First-principles data

With HSE, we obtain for the Cd<sub>In</sub> defect in In<sub>2</sub>Ti<sub>5</sub> (space group C2/m) (1-in-8 replacement) a N(E) within ~0.4 eV of E<sub>F</sub> of 0.668 states/eV per atom.

Calculations on the neutral V<sub>Pd</sub> defect (site 2 of 3) in NiPd<sub>3</sub>Ge<sub>4</sub> (space group Pm) (32-atom supercell) with GGA-PBEsol yield a N(E) within ~0.4 eV of E<sub>F</sub> of 0.308 states/eV per atom.

Calculations on the neutral Vac<sub>W</sub> defect (site 2 of 4) in W<sub>7</sub>V (space group P4/mmm) (32-atom supercell) with r²SCAN yield a N(E) within ~0.4 eV of E<sub>F</sub> of 0.476 states/eV per atom.

Calculations on the neutral V<sub>Ca</sub> defect (site 1 of 3) in AlMg<sub>4</sub>Ca<sub>5</sub> (space group P4/mmm) (40-atom supercell) with HSE yield a N(E) within ~0.4 eV of E<sub>F</sub> of 0.617 states/eV per atom.